DFT results

HfZrO4 [Pc], La on Zr's site next to interstitial H, polar orthorhombic phase, Hf and Zr in alternate (001) planes, charge -1, spin 1/2, about C1 symmetry, nucleus: Zr with 7 O at 2.08 to 2.21 Å, 3.29 Å from the atom with the most spin by r2SCAN on HSE06 geometries (remark: hardly checked against measurements for such a metal; this charge is never the stable one; the orbital term is left out, and may be large; the isotropic part lacks core polarization; in a test radical the isotropic part was over 25% off the all-electron value) → ⁹¹Zr dipolar hyperfine term T (A∥ = a_iso + 2T) -4.20 MHz
monoclinic ZrO2 [P21/c], C on O's site next to La on Zr's site, charge 0, spin 1/2, on the O site with 4 Zr at a mean 2.21 Å, about C1 symmetry, nucleus: Zr with 6 O at 2.03 to 2.22 Å and 1 C at 2.54 Å, 2.54 Å from the atom with the most spin by PBEsol on HSE06 geometries (remark: the isotropic part lacks core polarization) → ⁹¹Zr dipolar hyperfine term T (A∥ = a_iso + 2T) -11.4 MHz